Simulation summary

Formula, System, Theory, Remark, Result
the reaction Ti(CH3)(NH2)Cl3* → Ti(CH3)(NH)Cl3* + H* on N/Ti-terminated TiN(100), -, r2SCAN+rVV10//rev-vdW-DF2, the same calculation in rev-vdW-DF2 missed its lab check, transition-state energy relative to the adsorbed reactant 1.38 eV
amorphous In-Ga-Zn oxide (In:Ga:Zn = 2:1:3), "Ga atom (neighbours O at 1.81, 1.84 and 1.86 Å; nearest metal Zn at 2.88 Å; 1.84 Å from the defect) with the most spin in its sphere at an O vacancy (charge +1; the missing O was bonded to 1 Ga and 3 Zn; nearest metals Ga at 1.8 Å, Zn at 1.9 Å, Zn at 2.4 Å, Zn at 2.4 Å and Zn at 3.3 Å)", HSE06 on r2SCAN geometries, not checked against measurements; a learned potential made the glass; it may ionize in a larger cell; this method's Ga and In couplings were 30 to 70% too small in two measured radicals; the isotropic part lacks core polarization; this form is never the stable one in HSE06, isotropic component of the ⁶⁹Ga hyperfine coupling tensor 928 MHz; smallest-magnitude principal component of the ⁶⁹Ga HFC tensor 873 MHz; principal ⁶⁹Ga hyperfine coupling constant of intermediate magnitude 877 MHz; gallium-69 principal hyperfine parameter A of largest magnitude 1034 MHz
N_O-F complex near the a-Al₂O₃/a-InGaZnO₄ interface, 6.5 Å into the amorphous InGaZnO4 from interface 1, TASK, one site in one model; a metastable level in HSE06; the glass itself may hold the carrier; includes a wider rearrangement of the stack; its depth differs with its charge; the same calculation in HSE06 missed its lab check, defect level (+3/+2) above E_V of a-InGaZnO₄ 1.59 eV
Cu₂O(100) model of Cu native oxide with 5.6 bridging OH nm⁻² compared with amorphous SiO₂ with 4.1 OH nm⁻², "initial uptake of (1,3-cyclohexadiene)(p-cymene)ruthenium with no inhibitor, precursor at 10 Pa", transition-state theory on optB88-vdW//r2SCAN+rVV10 (no better than guessing on published processes), "r2SCAN+rVV10 missed its lab check on sticking probabilities; first steps on ideal surfaces, not a film's selectivity; one patch of a glass that a learned potential made; the limits are for a further step that takes 1 s or no time; the slab has a lower form; this approach missed its lab check on selectivity; uptake on SiO2 may be too low; uptake on oxidised Cu may be too low", "lower-bound log₁₀ uptake-rate ratio, oxidised Cu/SiO₂, at 150 °C -15.1; lower-bound log₁₀ uptake-rate ratio, oxidised Cu/SiO₂, at 250 °C -16.1; lower-bound log₁₀ uptake-rate ratio, oxidised Cu/SiO₂, at 350 °C -15.3; upper bound on log10(r_ox-Cu/r_SiO₂) at 150 °C 4.1; upper bound on log10(r_ox-Cu/r_SiO₂) at 250 °C -0.1; upper bound on log10(r_ox-Cu/r_SiO₂) at 350 °C 1.4"
"Cl-covered Pd(110) at a coverage of 2.3 Cl atoms/nm², starting from the clean surface", 0.86 nm² cell, r2SCAN+rVV10, its electronic state is in doubt; r2SCAN+rVV10's magnetism here may be an artefact, mean atoms-in-molecules (AIM) charge by Bader partitioning for added Cl with Pd coordination number 2 -0.45 e; average Cl-Pd distance for added Cl with 2 bonded Pd neighbors 2.412 Å
the reaction CoCp(CO)2* + O* → CoCp(CO)* + CO2* on Co(0001), -, r2SCAN+rVV10//rev-vdW-DF2, this method puts whole depositions too far uphill; its magnetic state may differ from rev-vdW-DF2's, "reaction energy E_rxn, non-interacting separate adsorbates 0.93 eV"
low-density amorphous structure of InGaZnO₄ at 4.75 grams per cubic centimetre, "O atom (bonded to 1 In, 1 Ga and 1 Zn at 1.80 to 2.13 Å), defect-free, quenched sample 3", LAK on r2SCAN geometries, such values missed their lab check; a learned potential made the glass, ¹⁷O quadrupole coupling constant (C_Q) 5.43 MHz
BO⁺ + F + 2e⁻ channel in electron ionization of gaseous BOF, -, CCSD(T)//ωB97X-D3(BJ), not checked against measurements, thermochemical threshold at 0 K 19.86 eV
bond scission of adsorbed CH₃CH(CH₃)OH that gives CH₃CH(CH₃)O* and H* on molybdenum (110), -, rev-vdW-DF2, -, "TS O···H distance (bond cleavage) 1.18 Å; transition-state imaginary-mode wavenumber with immobile slab atoms, sign dropped 1031 1/cm; transition-state net Bader charge of the adsorbate -0.37 e; zero-point vibrational energy correction to the forward reaction barrier -0.18 eV"
"Mg-Si co-doped h-BN-like AlN (4.17% Mg, 4.17% Si of cation sites), constrained to be planar", "stress-free, one quasi-random Al44Mg2Si2N48 cell", r2SCAN+rVV10, -, "Q_Bader(Al), mean 2.53 e; Q_Bader(Mg), mean 1.71 e; Q_Bader(Si), mean 3.16 e; Q_Bader(N), mean -2.52 e"
amorphous indium gallium zinc oxide with an atomic ratio of In:Ga:Zn = 1:3:6, "O atom (bonded to 1 Ga and 3 Zn; 3.39 Å from the defect) at interstitial H (charge +1; as a hydroxyl; nearest metals Zn at 2.2 Å, Zn at 2.4 Å, Zn at 2.4 Å, Ga at 2.6 Å and Zn at 2.8 Å)", r²SCAN, such values missed their lab check; a learned potential made the glass; includes a lasting rearrangement of the glass, ¹⁷O quadrupole coupling constant (C_Q) -3.05 MHz; quadrupolar asymmetry 0.74
bond scission of adsorbed AlH₃F that gives AlH₃* and F* on ruthenium (0001), -, harmonic transition-state theory on rev-vdW-DF2, this method missed its lab check on barriers, "log10(k_f/s⁻¹) at 200 °C -8.3; log10(k_f/s⁻¹) at 300 °C -4.5; log10(k_f/s⁻¹) at 400 °C -1.9; 300 °C reverse rate constant per site at unit coverages, log10(k/s⁻¹) 11.5"